Relaxed structures from a DFT study of these cases:
- interstitial N in HfSi2 (Cmcm)
- interstitial N next to a vacancy of Hf in HfSi2 (Cmcm)
- off-center N on Si's site in HfSi2 (Cmcm)
- interstitial N next to a vacancy of Si in HfSi2 (Cmcm)

They can include metastable forms and reference structures, such as a clean host or a free molecule. Learned potentials proposed many of the starting structures, and made any amorphous part.

A periodic cell (Hf72NSi143), relaxed in r2SCAN:
216
Lattice="-10.9708 0 10.9216 -10.9708 0 -10.9216 0 -14.5954 10.9216" pbc="T T T"
Hf -10.979 -1.522 -8.206
Si -10.971 -3.638 -6.385
Si -12.804 -0.768 -6.397
Si -9.149 -0.791 -6.381
Si -12.799 -3.64 -4.56
Si -9.145 -3.639 -4.553
Hf -14.618 -1.538 -4.561
Hf -10.98 -1.538 -4.56
Si -10.975 -6.526 -4.548
Hf -7.309 -1.537 -4.548
Si -10.97 -8.079 -2.726
Hf -12.798 -5.752 -2.731
Hf -9.144 -5.756 -2.732
Si -14.625 -3.651 -2.738
Si -10.973 -3.651 -2.737
Si -7.317 -3.657 -2.734
Si -16.449 -0.774 -2.736
Si -12.803 -0.77 -2.735
Si -9.15 -0.773 -2.735
Si -5.488 -0.777 -2.714
Si -10.988 -10.975 -0.903
Hf -12.795 -8.824 -0.9
Hf -9.141 -8.847 -0.906
Si -14.628 -6.519 -0.908
Si -10.968 -6.526 -0.909
Si -7.313 -6.526 -0.91
Si -9.149 -3.651 -0.912
Si -5.502 -3.651 -0.91
Si -16.453 -3.646 -0.913
Si -12.799 -3.646 -0.913
Hf -7.337 -1.554 -0.913
Hf -18.277 -1.546 -0.913
Hf -14.627 -1.545 -0.912
Hf -10.976 -1.545 -0.917
Hf -3.659 -1.546 -0.94
Si -1.83 -0.448 0.589
Hf -10.934 -13.025 0.936
Si -9.135 -10.95 0.922
Si -12.801 -10.945 0.919
Si -14.633 -8.072 0.915
Si -10.963 -8.08 0.915
Si -7.31 -8.078 0.912
Hf -16.457 -5.751 0.911
Hf -12.797 -5.755 0.908
Hf -9.138 -5.76 0.909
Hf -5.482 -5.757 0.908
Si -14.627 -3.654 0.909
Si -10.969 -3.657 0.905
Si -7.314 -3.661 0.905
Si -18.281 -3.65 0.911
Si -3.649 -3.644 0.883
Si -20.097 -0.777 0.923
Si -16.451 -0.771 0.914
Si -12.801 -0.776 0.906
Si -9.149 -0.769 0.91
Si -5.502 -0.778 0.903
Si -12.811 -13.862 2.663
Si -9.128 -13.811 2.738
Si -7.304 -10.95 2.741
Si -14.628 -10.91 2.747
Si -10.966 -10.934 2.734
Hf -16.466 -8.824 2.743
Hf -12.8 -8.829 2.737
Hf -9.133 -8.841 2.739
Hf -5.479 -8.849 2.736
Si -18.289 -6.514 2.735
Si -14.629 -6.519 2.732
Si -10.966 -6.525 2.73
Si -7.304 -6.528 2.73
Si -3.651 -6.526 2.73
Si -20.116 -3.63 2.73
Si -16.451 -3.643 2.734
Si -12.798 -3.648 2.729
Si -9.14 -3.649 2.726
Si -5.468 -3.635 2.716
Si -1.822 -3.625 2.704
Hf -18.267 -1.538 2.74
Hf -14.623 -1.544 2.733
Hf -10.971 -1.548 2.72
Hf -7.316 -1.545 2.723
Hf -3.624 -1.518 2.669
Hf -10.981 -13.051 4.53
Hf -14.626 -13.044 4.523
Si -12.801 -10.941 4.548
Hf -12.797 -5.757 4.546
Hf -9.133 -5.76 4.545
Hf -5.476 -5.75 4.544
Hf -1.829 -5.745 4.546
Si -10.965 -3.66 4.541
Si -7.305 -3.656 4.54
Si -3.649 -3.637 4.524
Si -12.792 -0.776 4.541
Si -9.137 -0.776 4.547
Si -5.468 -0.788 4.53
Hf -7.299 -13.06 4.57
Si -9.138 -10.957 4.556
Si -5.475 -10.96 4.566
Si -16.465 -10.942 4.556
Si -18.292 -8.066 4.557
Si -14.63 -8.07 4.555
Si -10.966 -8.074 4.553
Si -7.301 -8.078 4.555
Si -3.653 -8.077 4.558
Hf -20.117 -5.745 4.552
Hf -16.456 -5.748 4.553
Si -18.282 -3.646 4.553
Si -14.62 -3.65 4.559
Si -16.437 -0.764 4.579
Hf -10.958 -1.555 6.343
Si -16.451 -13.828 6.359
Si -12.807 -13.825 6.357
Si -9.152 -13.824 6.359
Si -5.442 -13.8 6.424
Si -3.64 -10.984 6.424
Si -18.286 -10.943 6.377
Si -14.628 -10.94 6.367
Si -10.973 -10.945 6.366
Si -7.308 -10.946 6.378
Hf -5.473 -8.861 6.383
Hf -1.833 -8.858 6.388
Hf -20.116 -8.843 6.377
Hf -16.46 -8.838 6.377
Hf -12.798 -8.839 6.374
Hf -9.138 -8.844 6.372
Si -18.287 -6.52 6.374
Si -14.626 -6.519 6.371
Si -10.965 -6.522 6.367
Si -7.303 -6.528 6.369
Si -3.652 -6.526 6.37
Si -12.789 -3.651 6.365
Si -9.128 -3.652 6.361
Si -16.447 -3.637 6.374
Si -5.474 -3.643 6.36
Hf -14.591 -1.536 6.395
Hf -7.298 -1.545 6.354
Hf -18.286 -13.058 8.195
Hf -14.628 -13.052 8.185
Hf -10.979 -13.052 8.183
Hf -7.338 -13.053 8.185
Si -20.119 -10.965 8.196
Si -16.459 -10.953 8.192
Si -5.463 -10.979 8.213
Si -1.82 -10.984 8.24
Si -12.803 -10.949 8.189
Si -9.147 -10.949 8.192
Si -18.288 -8.075 8.194
Si -14.628 -8.072 8.192
Si -10.97 -8.07 8.191
Si -7.312 -8.075 8.191
Si -3.654 -8.071 8.198
Hf -16.455 -5.755 8.19
Hf -12.794 -5.763 8.185
Hf -9.135 -5.758 8.184
Hf -5.481 -5.752 8.187
Si -14.615 -3.654 8.192
Si -10.966 -3.661 8.177
Si -7.307 -3.653 8.185
Si -9.116 -0.785 8.169
Si -12.702 -0.736 8.228
Hf -3.557 -13.148 8.464
Si -20.145 -13.844 10.008
Si -16.454 -13.826 10.012
Si -12.806 -13.823 10.011
Si -9.161 -13.824 10.011
Si -5.609 -13.827 10.031
Si -18.283 -10.947 10.016
Si -14.629 -10.945 10.014
Si -10.976 -10.943 10.013
Si -7.326 -10.938 10.016
Si -3.665 -10.891 10.045
Hf -16.455 -8.844 10.014
Hf -12.8 -8.842 10.014
Hf -9.147 -8.837 10.013
Hf -5.496 -8.831 10.012
Si -14.626 -6.522 10.01
Si -10.967 -6.517 10.01
Si -7.314 -6.519 10.01
Si -9.128 -3.656 10.005
Si -12.791 -3.646 9.999
Hf -10.904 -1.581 9.99
N -2.658 -14.012 10.302
Hf -18.285 -13.056 11.835
Hf -14.627 -13.055 11.838
Hf -10.981 -13.05 11.835
Hf -3.741 -13 11.814
Si -16.455 -10.955 11.837
Si -12.804 -10.951 11.837
Si -9.158 -10.94 11.839
Si -5.525 -10.915 11.843
Si -14.626 -8.073 11.833
Si -10.975 -8.067 11.834
Si -7.324 -8.064 11.837
Hf -12.797 -5.757 11.828
Hf -9.142 -5.751 11.833
Si -10.973 -3.638 11.826
Hf -7.353 -13.035 11.857
Si -16.444 -13.824 13.669
Si -12.803 -13.833 13.655
Si -9.158 -13.821 13.659
Si -5.514 -13.829 13.655
Si -14.624 -10.953 13.671
Si -10.979 -10.945 13.661
Si -7.329 -10.928 13.669
Hf -12.801 -8.845 13.659
Hf -9.152 -8.835 13.661
Si -10.973 -6.519 13.654
Hf -14.608 -13.064 15.512
Hf -10.982 -13.059 15.488
Hf -7.32 -13.051 15.478
Si -12.8 -10.958 15.491
Si -9.152 -10.95 15.481
Si -10.979 -8.071 15.479
Si -12.792 -13.873 17.338
Si -9.138 -13.813 17.289
Si -10.968 -10.956 17.309
Hf -10.952 -13.076 19.094

A periodic cell (Hf72NSi143), relaxed in r2SCAN:
216
Lattice="-10.9708 0 10.9216 -10.9708 0 -10.9216 0 -14.5954 10.9216" pbc="T T T"
Hf -10.995 -1.535 -8.209
Si -10.972 -3.647 -6.378
Si -9.148 -0.783 -6.364
Si -12.799 -0.78 -6.346
Si -10.97 -6.52 -4.552
Si -12.799 -3.647 -4.55
Si -9.141 -3.643 -4.549
Hf -14.629 -1.546 -4.546
Hf -10.971 -1.545 -4.542
Hf -7.311 -1.541 -4.548
Si -10.973 -8.07 -2.732
Hf -12.8 -5.753 -2.73
Hf -9.14 -5.749 -2.73
Si -14.628 -3.655 -2.731
Si -10.969 -3.654 -2.73
Si -7.307 -3.649 -2.727
Si -16.456 -0.772 -2.732
Si -12.801 -0.776 -2.724
Si -9.139 -0.775 -2.726
Si -5.48 -0.77 -2.738
Si -10.991 -10.878 -0.91
Hf -12.804 -8.825 -0.91
Hf -9.14 -8.822 -0.91
Si -14.628 -6.526 -0.91
Si -10.971 -6.517 -0.91
Si -7.311 -6.517 -0.91
Si -16.458 -3.65 -0.91
Si -12.801 -3.646 -0.91
Si -9.136 -3.641 -0.91
Si -5.471 -3.633 -0.91
Hf -18.268 -1.571 -0.91
Hf -14.631 -1.545 -0.91
Hf -10.971 -1.544 -0.91
Hf -7.304 -1.535 -0.91
Hf -3.647 -1.533 -0.91
Si -1.869 -0.608 0.836
Si -12.798 -10.962 0.905
Si -9.168 -10.951 0.906
Si -14.63 -8.079 0.912
Si -10.973 -8.07 0.912
Si -7.313 -8.069 0.91
Hf -16.455 -5.76 0.91
Hf -12.8 -5.753 0.909
Hf -9.14 -5.749 0.91
Hf -5.483 -5.748 0.909
Si -18.28 -3.666 0.918
Si -14.628 -3.655 0.911
Si -10.969 -3.654 0.909
Si -7.307 -3.649 0.907
Si -3.645 -3.643 0.905
Si -16.456 -0.772 0.912
Si -12.801 -0.776 0.904
Si -9.139 -0.775 0.906
Si -5.48 -0.77 0.917
Hf -11.003 -13.049 0.961
Si -20.048 -0.874 0.972
Si -9.139 -13.839 2.739
Si -14.627 -10.942 2.731
Si -10.976 -10.917 2.742
Si -7.323 -10.94 2.729
Hf -16.456 -8.842 2.733
Hf -12.801 -8.827 2.739
Hf -9.142 -8.829 2.734
Hf -5.488 -8.84 2.728
Si -18.283 -6.525 2.73
Si -14.627 -6.526 2.731
Si -10.97 -6.52 2.732
Si -7.311 -6.52 2.729
Si -3.657 -6.517 2.729
Si -16.451 -3.653 2.732
Si -20.115 -3.645 2.733
Si -12.799 -3.647 2.729
Si -9.141 -3.643 2.728
Si -5.478 -3.642 2.728
Si -1.829 -3.645 2.725
Hf -14.629 -1.546 2.726
Hf -10.971 -1.545 2.722
Hf -7.311 -1.541 2.728
Hf -3.639 -1.537 2.725
Si -12.818 -13.862 2.754
Hf -18.262 -1.554 2.756
Hf -10.978 -13.051 4.548
Si -5.487 -10.949 4.546
Si -3.659 -8.071 4.545
Hf -9.141 -5.752 4.549
Hf -5.483 -5.757 4.549
Si -7.31 -3.659 4.541
Si -3.652 -3.652 4.546
Si -12.799 -0.78 4.526
Si -9.148 -0.783 4.544
Si -5.47 -0.765 4.537
Hf -7.316 -13.052 4.554
Hf -14.629 -13.049 4.564
Si -16.457 -10.949 4.555
Si -12.805 -10.944 4.559
Si -9.142 -10.948 4.553
Si -18.284 -8.07 4.55
Si -14.63 -8.071 4.556
Si -10.971 -8.07 4.555
Si -7.314 -8.07 4.551
Hf -20.112 -5.752 4.552
Hf -16.454 -5.757 4.553
Hf -12.798 -5.753 4.55
Hf -1.828 -5.753 4.551
Si -18.281 -3.659 4.56
Si -14.623 -3.652 4.556
Si -10.972 -3.647 4.558
Si -16.441 -0.765 4.565
Hf -7.291 -1.554 6.345
Si -16.461 -13.821 6.368
Si -12.801 -13.825 6.383
Si -9.139 -13.826 6.376
Si -5.48 -13.799 6.371
Si -18.294 -10.94 6.373
Si -14.63 -10.939 6.375
Si -10.972 -10.941 6.368
Si -7.311 -10.945 6.373
Si -3.656 -10.942 6.371
Hf -20.113 -8.829 6.367
Hf -16.459 -8.84 6.374
Hf -12.801 -8.839 6.377
Hf -9.14 -8.842 6.374
Hf -5.485 -8.842 6.368
Hf -1.83 -8.827 6.362
Si -18.282 -6.52 6.372
Si -14.628 -6.517 6.372
Si -10.97 -6.52 6.372
Si -7.312 -6.525 6.371
Si -3.656 -6.526 6.37
Si -5.48 -3.653 6.369
Si -16.449 -3.642 6.374
Si -12.799 -3.645 6.376
Si -9.145 -3.645 6.368
Hf -14.61 -1.537 6.376
Hf -10.995 -1.535 6.388
Hf -3.653 -13.056 8.148
Si -9.077 -0.874 8.129
Hf -18.303 -13.052 8.181
Hf -14.639 -13.052 8.197
Hf -10.969 -13.053 8.19
Hf -7.301 -13.057 8.199
Si -20.139 -10.951 8.196
Si -12.802 -10.952 8.193
Si -9.136 -10.954 8.192
Si -5.47 -10.959 8.19
Si -1.827 -10.962 8.196
Si -16.466 -10.948 8.196
Si -18.284 -8.069 8.191
Si -14.63 -8.069 8.192
Si -10.969 -8.071 8.192
Si -7.31 -8.078 8.192
Si -3.66 -8.079 8.189
Hf -12.801 -5.762 8.19
Hf -9.139 -5.758 8.188
Hf -5.484 -5.76 8.191
Hf -16.453 -5.748 8.192
Si -10.98 -3.654 8.194
Si -7.309 -3.666 8.183
Si -14.616 -3.643 8.197
Si -12.84 -0.608 8.265
Si -20.029 -13.9 10.012
Si -16.477 -13.821 10.012
Si -12.802 -13.82 10.012
Si -9.137 -13.823 10.012
Si -5.423 -13.821 10.012
Si -3.628 -10.987 10.012
Si -18.293 -10.931 10.012
Si -14.632 -10.94 10.012
Si -10.969 -10.943 10.012
Si -7.307 -10.944 10.012
Hf -16.457 -8.838 10.012
Hf -12.8 -8.841 10.012
Hf -9.141 -8.844 10.012
Hf -5.484 -8.848 10.012
Si -14.629 -6.519 10.012
Si -10.97 -6.52 10.012
Si -7.312 -6.529 10.012
Si -12.795 -3.641 10.012
Si -9.146 -3.649 10.012
Hf -10.945 -1.545 10.012
Hf -18.303 -13.052 11.842
Hf -14.639 -13.052 11.826
Hf -10.969 -13.053 11.833
Hf -7.301 -13.057 11.824
Si -12.802 -10.952 11.83
Si -9.136 -10.954 11.831
Si -5.47 -10.959 11.833
Si -16.466 -10.948 11.827
Si -14.63 -8.069 11.831
Si -10.969 -8.071 11.831
Si -7.31 -8.078 11.831
Hf -12.801 -5.762 11.833
Hf -9.139 -5.758 11.836
Si -10.98 -3.654 11.829
Hf -3.653 -13.056 11.875
Si -12.801 -13.825 13.64
Si -9.139 -13.826 13.647
Si -14.63 -10.939 13.648
Si -7.311 -10.945 13.65
Hf -12.801 -8.839 13.646
Hf -9.14 -8.842 13.649
Si -16.461 -13.821 13.655
Si -5.48 -13.799 13.652
Si -10.972 -10.941 13.655
Si -10.97 -6.52 13.651
Hf -10.978 -13.051 15.475
Hf -7.316 -13.052 15.469
Hf -14.629 -13.049 15.459
Si -12.805 -10.944 15.464
Si -9.142 -10.948 15.47
Si -10.971 -8.07 15.468
Si -12.818 -13.862 17.269
Si -9.139 -13.839 17.284
Si -10.976 -10.917 17.281
Hf -11.003 -13.049 19.062
N -10.811 -13.929 20.933

A periodic cell (Hf72NSi143), relaxed in r2SCAN:
216
Lattice="-10.9708 0 10.9216 -10.9708 0 -10.9216 0 -14.5954 10.9216" pbc="T T T"
Hf -10.979 -1.545 -8.189
Si -10.975 -3.662 -6.368
Si -12.799 -0.774 -6.371
Si -9.151 -0.769 -6.379
Hf -14.622 -1.553 -4.551
Hf -10.977 -1.553 -4.551
Hf -7.333 -1.556 -4.56
Si -10.969 -6.574 -4.523
Si -12.799 -3.66 -4.546
Si -9.152 -3.657 -4.547
Si -10.995 -8.204 -2.73
Hf -12.799 -5.772 -2.73
Hf -9.133 -5.756 -2.73
Si -14.625 -3.666 -2.73
Si -10.973 -3.666 -2.73
Si -7.322 -3.659 -2.73
Si -16.448 -0.773 -2.73
Si -12.799 -0.778 -2.73
Si -9.151 -0.773 -2.73
Si -5.532 -0.764 -2.73
Si -10.947 -10.913 -0.941
Hf -12.799 -8.834 -0.865
Hf -9.103 -8.816 -0.905
Si -14.629 -6.574 -0.938
Si -10.969 -6.574 -0.938
Si -7.303 -6.513 -0.905
Si -16.447 -3.657 -0.914
Si -12.799 -3.66 -0.915
Si -9.152 -3.657 -0.914
Si -5.494 -3.641 -0.909
Hf -18.266 -1.556 -0.9
Hf -14.622 -1.553 -0.91
Hf -10.977 -1.553 -0.91
Hf -7.333 -1.556 -0.9
Hf -3.676 -1.524 -0.902
Hf -10.982 -13.071 0.847
Si -12.799 -10.963 0.855
Si -9.162 -10.95 0.874
Si -14.637 -8.08 0.909
Si -10.962 -8.08 0.909
Si -7.3 -8.065 0.916
Hf -16.453 -5.76 0.904
Hf -12.799 -5.769 0.897
Hf -9.146 -5.76 0.904
Hf -5.476 -5.748 0.912
Si -18.28 -3.662 0.913
Si -14.624 -3.662 0.907
Si -10.975 -3.662 0.907
Si -7.318 -3.662 0.913
Si -3.653 -3.641 0.91
Si -20.098 -0.786 0.919
Si -16.448 -0.769 0.919
Si -12.799 -0.774 0.91
Si -9.151 -0.769 0.919
Si -5.501 -0.786 0.919
Si -1.828 -0.77 0.906
Si -12.799 -13.834 2.704
Si -9.155 -13.811 2.714
Si -14.623 -10.954 2.707
Si -10.976 -10.954 2.707
Si -7.314 -10.935 2.73
Hf -16.454 -8.84 2.724
Hf -12.799 -8.85 2.717
Hf -9.144 -8.84 2.724
Hf -5.484 -8.84 2.737
Si -18.285 -6.512 2.73
Si -14.625 -6.521 2.723
Si -10.973 -6.521 2.723
Si -7.314 -6.512 2.73
Si -3.655 -6.521 2.738
Si -12.799 -3.653 2.719
Si -1.828 -3.653 2.742
Si -20.114 -3.646 2.733
Si -16.455 -3.646 2.727
Si -9.144 -3.646 2.727
Si -5.484 -3.646 2.733
Hf -18.285 -1.543 2.73
Hf -14.62 -1.545 2.728
Hf -10.979 -1.545 2.728
Hf -7.314 -1.543 2.73
Hf -3.649 -1.545 2.732
Hf -14.615 -13.055 4.534
Hf -10.983 -13.055 4.534
Hf -7.341 -13.05 4.533
Si -12.799 -10.95 4.54
Si -16.443 -10.946 4.537
Si -9.156 -10.946 4.537
Si -18.271 -8.065 4.545
Si -14.62 -8.07 4.54
Si -10.978 -8.07 4.54
Si -7.328 -8.065 4.545
Hf -12.799 -5.751 4.546
Hf -16.446 -5.748 4.549
Hf -9.152 -5.748 4.549
Si -18.289 -3.662 4.548
Si -7.31 -3.662 4.548
Si -16.471 -0.786 4.542
Si -9.127 -0.786 4.542
Si -5.477 -0.769 4.542
Si -5.465 -10.95 4.587
Si -3.666 -8.08 4.552
Hf -20.117 -5.76 4.556
Hf -5.482 -5.76 4.556
Hf -1.828 -5.769 4.564
Si -3.653 -3.662 4.554
Si -14.624 -3.641 4.551
Si -10.975 -3.641 4.551
Si -12.799 -0.77 4.555
Si -5.569 -13.837 6.345
Hf -1.828 -8.834 6.326
Si -16.438 -13.828 6.365
Si -12.799 -13.83 6.368
Si -9.16 -13.828 6.365
Si -18.251 -10.93 6.357
Si -14.618 -10.942 6.366
Si -10.981 -10.942 6.366
Si -7.347 -10.93 6.357
Si -3.681 -10.913 6.402
Hf -20.074 -8.816 6.366
Hf -16.436 -8.83 6.362
Hf -12.799 -8.838 6.365
Hf -9.162 -8.83 6.362
Hf -5.525 -8.816 6.366
Si -3.658 -6.574 6.399
Si -18.274 -6.513 6.365
Si -14.62 -6.52 6.369
Si -10.979 -6.52 6.369
Si -7.325 -6.513 6.365
Si -5.476 -3.657 6.375
Si -16.465 -3.641 6.369
Si -12.799 -3.633 6.37
Si -9.134 -3.641 6.369
Hf -7.295 -1.556 6.361
Hf -14.647 -1.524 6.363
Hf -10.952 -1.524 6.363
Hf -18.242 -13.028 8.191
Hf -14.621 -13.05 8.191
Hf -10.977 -13.05 8.191
Hf -7.356 -13.028 8.191
Hf -3.893 -13.029 8.191
N -1.828 -12.963 8.191
Si -20.061 -10.905 8.191
Si -16.433 -10.935 8.191
Si -12.799 -10.947 8.191
Si -9.165 -10.935 8.191
Si -5.538 -10.905 8.191
Si -3.632 -8.204 8.191
Si -18.257 -8.055 8.191
Si -14.617 -8.062 8.191
Si -10.982 -8.062 8.191
Si -7.341 -8.055 8.191
Hf -5.495 -5.756 8.191
Hf -16.447 -5.748 8.191
Hf -12.799 -5.726 8.191
Hf -9.152 -5.748 8.191
Si -7.306 -3.659 8.191
Si -14.641 -3.646 8.191
Si -10.957 -3.646 8.191
Si -12.799 -1.145 8.191
Si -9.095 -0.764 8.191
Si -1.828 -13.83 9.834
Si -20.029 -13.837 10.037
Si -16.438 -13.828 10.017
Si -12.799 -13.83 10.015
Si -9.16 -13.828 10.017
Si -5.569 -13.837 10.037
Si -18.251 -10.93 10.025
Si -14.618 -10.942 10.017
Si -10.981 -10.942 10.017
Si -7.347 -10.93 10.025
Si -3.681 -10.913 9.981
Hf -16.436 -8.83 10.02
Hf -12.799 -8.838 10.018
Hf -9.162 -8.83 10.02
Hf -5.525 -8.816 10.017
Si -14.62 -6.52 10.013
Si -10.979 -6.52 10.013
Si -7.325 -6.513 10.017
Si -12.799 -3.633 10.013
Si -9.134 -3.641 10.013
Hf -10.952 -1.524 10.02
Hf -18.257 -13.05 11.849
Hf -14.615 -13.055 11.848
Hf -10.983 -13.055 11.848
Hf -7.341 -13.05 11.849
Hf -3.646 -13.071 11.769
Si -12.799 -10.95 11.842
Si -5.465 -10.95 11.796
Si -16.443 -10.946 11.845
Si -9.156 -10.946 11.845
Si -14.62 -8.07 11.842
Si -10.978 -8.07 11.842
Si -7.328 -8.065 11.838
Hf -12.799 -5.751 11.836
Hf -9.152 -5.748 11.833
Si -10.975 -3.641 11.832
Si -5.472 -13.811 13.636
Si -16.443 -13.811 13.668
Si -12.799 -13.834 13.678
Si -9.155 -13.811 13.668
Si -14.623 -10.954 13.676
Si -10.976 -10.954 13.676
Si -7.314 -10.935 13.652
Hf -12.799 -8.85 13.665
Hf -9.144 -8.84 13.658
Si -10.973 -6.521 13.66
Hf -14.617 -13.071 15.535
Hf -10.982 -13.071 15.535
Hf -7.286 -13.05 15.455
Si -12.799 -10.963 15.527
Si -9.162 -10.95 15.509
Si -10.962 -8.08 15.474
Si -9.058 -13.837 17.267
Si -10.947 -10.913 17.324
Si -12.799 -13.83 17.47
Hf -10.734 -13.029 19.113
